Calculated properties

Compound & Symmetry & Functional & Electron effective mass [m_e] \\
\hline
Cs$_{2}$TiO(P$_{2}$O$_{7}$) & P2$_{1}$2$_{1}$2$_{1}$, #19 & DFT (r2SCAN) & 12.00 \\
BaSr$_{3}$Zr$_{4}$O$_{12}$ & Pm, #6 & DFT (r2SCAN) & 0.72 \\
Bi$_{2}$GeO$_{5}$ & Cm, #8 & DFT (r2SCAN) & 0.54 \\
C$_{16}$H$_{13}$ClFN$_{3}$O$_{2}$S & P$\bar{1}$, #2 & r2SCAN+rVV10 & 5.80 \\